According to RPA, on RPBE's structures, the fcc ruthenium metal(100) surface (sites: 2) has an adsorption energy of CO in the random phase approximation of -1.61 eV.
At the RPA, on RPBE's structures level, the Zr3AlC2 MAX phase(0001) surface (sites: 1) shows an adsorption energy of CO in the random phase approximation of -2.49 eV.
At the RPA, on RPBE's structures level, the Tb2NiGa(001) surface in #38 shows an adsorption energy of CO in the random phase approximation of -2.08 eV.
At the RPA, on RPBE's structures level, the (001) surface of ThRu2Si2 in I4/mmm shows an adsorption energy of CO in the random phase approximation of -0.57 eV.
According to RPA, on RPBE's structures, the Hf3AlN(001) surface in #63 has an adsorption energy of CO in the random phase approximation of -2.24 eV.
At the RPA, on RPBE's structures level, the Sc2InN(0001) surface in #194 (sites: 1) shows an adsorption energy of CO in the random phase approximation of -2.42 eV.
At the RPA, on RPBE's structures level, the Ti3ZnB4(0001) surface in #187 (sites: 2) shows an adsorption energy of CO in the random phase approximation of -2.58 eV.